DFT results

r2SCAN meta-GGA predicts that NaTl-type LiZn [Fd-3m] has a shear modulus G of 30 GPa and an elastic modulus of 74 GPa. r2SCAN meta-GGA predicts that Ti6PdAg2 [I4/mmm] has a shear modulus G of 54 GPa and an elastic modulus of 143 GPa.